Computed values

## KYBeF$_{6}$ (No. 11)
r2SCAN results
formation energy: -3.9 eV per atom

## Cs$_{2}$HgTe (No. 225)
r2SCAN+rVV10 results
formation energy: -0.9 eV per atom

## LiCdSb (No. 194)
r2SCAN results
formation energy: -0.3 eV per atom

## Nb4V2Si5 (Ibam)
r2SCAN results
formation energy: -0.7 eV per atom

## LaCuNb$_{2}$O$_{7}$ (No. 123)
r2SCAN results
formation energy: -2.8 eV per atom

## CoNi$_{3}$Si$_{4}$ (No. 6)
r2SCAN results
formation energy: -0.5 eV per atom

## Ga$_{2}$GeO$_{5}$ (No. 58)
r2SCANh results
formation energy: -2.0 eV per atom

## sphalerite-type cadmium telluride
r2SCAN+rVV10 results
formation energy: -0.5 eV per atom
lab value: formation enthalpy -22.1 kcal/mol, or -0.479 eV/atom (zincblende)

## K$_{3}$AsSe$_{3}$ (No. 198)
r2SCAN+rVV10 results
formation energy: -1.1 eV per atom

## CsTaB$_{2}$O$_{6}$ (No. 31)
HSE06 results
formation energy: -2.7 eV per atom

## Mn$_{5}$Co$_{6}$Ga (No. 164)
r2SCAN results
formation energy: -0.2 eV per atom

## TiMn (No. 221)
r2SCAN results
formation energy: -0.1 eV per atom